First-principles data

| Compound | Symmetry | Theory | Atomic volume [Å3/atom] |
|---|---|---|---|
| SrScAu2 | P4/mmm | r²SCAN | 23.1 |
| GaRbPH | P3m1 | r²SCAN | 21.3 |